First-principles data

| Compound | Space group | Functional | Remark | Orientationally averaged effective hole mass (harmonic average) [mₑ] |
|---|---|---|---|---|
| InMgLiO$_{3}$ | Imm2 | LDA | doubtful | 1.134 |